First-principles data

With r²SCAN, we obtain for Ba<sub>2</sub>ScCrN<sub>4</sub> (P-1) a calculated E<sub>g</sub> of 0.30 eV.